Within HISS, V_Zn^{0} in Zn2Pt7Ca3 (C2/m) (36-atom host supercell) is found to have a density of states within about 0.4 eV of the Fermi level of 0.375 states/eV per atom.
Within PBEsol, S_Se (5-fold site) in Y6CaSe8 (Fm-3m) (x_S = 6.25%) (remark: doubtful) is found to have a density of states within about 0.4 eV of the Fermi level of 0.333 states/eV per atom.